Computed values

PBEsol run on B4P3As (space group #121), uniaxially strained by -3% along [001] (remark: doubtful) finished: static dielectric constant κ = 9.8
PBEsol run on yttrium(III) oxide (space group #61), in the In2O3 lattice finished: static dielectric constant κ = 14.9; vs measured: Y2O3 (Ia-3): static permittivity 15 (gate dielectric)
PBEsol run on Cs2KRbSe6 (space group #8) (remark: doubtful) finished: static dielectric constant κ = 9.8
PBEsol run on wurtzite lithium chloride finished: static dielectric constant κ = 4.6; vs measured: LiCl (NaCl type, Fm-3m): static permittivity 11.05